DFT (LDA) run on TiO2 in the rutile structure with Al on 1 of the Ti sites and H on 1 of the interstitial sites in 8 formula units, lowest-energy configuration found, (101) film coherently strained to IrO2, space group P1, ideal rutile axes (remark: not checked against measurements; for one orientation of the dopants; the film keeps a shear from its dopants' order) finished: cell length a = 4.661 Å, length of lattice vector b = 4.366 Å, length of lattice vector c = 2.919 Å
r²SCAN+rVV10 run on AsH3 on fluorinated wurtzite ZnO(10-10) with 11.9 F/nm², coverage 0.75 × 10¹⁴ cm⁻², molecular state (remark: the surface is metastable, as it has a lower form) finished: Bader charge on the adsorbate (net, positive for electron loss) = 0.19 e, ΔE_vac on adsorption = -0.44 eV
r²SCAN+rVV10//rev-vdW-DF2 run on CH2CHCHCH2 adsorbed on the Ir (100) facet (remark: the same calculation in rev-vdW-DF2 missed its lab check on binding energies) finished: harmonic ΔG_ads at 200 °C, 10 Pa = -2.07 eV, harmonic ΔG_ads at 300 °C, 10 Pa = -1.78 eV, harmonic ΔG_ads at 400 °C, 10 Pa = -1.50 eV
DFT-HSE06 run on monoclinic ZrO2 [P21/c], Ca on Zr's site next to Si on Zr's site, charge -1, spin 1/2, about C1 symmetry (remark: this charge is never the stable one) finished: integrated spin density summed over all Ca sites = 0.01 electrons, integrated spin density summed over all O sites = 1.02 electrons, integrated spin density summed over all Si sites = 0.00 electrons, integrated spin density summed over all Zr sites = -0.02 electrons
rev-vdW-DF2 run on (101) surface of α-cristobalite SiO2 with 4.9 NH2 groups per nm², band of the C-C stretch of CH3 bonded to C (mixed with the N-C stretch of CH3 bonded to N; the higher in wavenumber of 2 such; 2 modes per cell) at the reacting site after the step N-H* + Hf(NEtMe)4 → N-Hf(NEtMe)3* + HNEtMe, lateral cell size 1.6 nm² (remark: one of several forms of this termination; the product may have lower forms) finished: mean length of the bonds involved in the stretch = 1.527 Å
RPBE run on Nb self-diffusion along the Σ5 (310)[001] symmetric tilt grain boundary in bcc Nb (remark: the same calculation in r2SCAN missed its lab check) finished: Q ∥ [001] (incl. any defect formation) = 0.25 eV
harmonic transition-state theory on RPBE//rev-vdW-DF2 run on the reaction Ru(Cp)* → Ru(cyclo[CCHCHCHCH])* + H* on Ru(10-11) (remark: an adsorbate's ring lies on the surface, and has nearly left its metal) finished: log10 of the backward rate constant in site⁻¹ s⁻¹ at 300 °C and unit coverages = 6.9
HSE06 on r²SCAN geometries run on In-Ga-O in the amorphous phase (In:Ga at. ratio 2:1), Ga atom (bonded to 4 O; 2.76 Å from the defect) at interstitial H (charge -1; as a hydroxyl; nearest metals Ga at 2.4 Å, In at 2.6 Å, Ga at 2.8 Å, In at 3.0 Å and In at 3.1 Å) (remark: such values missed their lab check; a learned potential made the glass; metals trap two of the electrons, and in HSE06 such forms are almost never as stable as charge +1) finished: C_Q(⁷¹Ga) = -17.1 MHz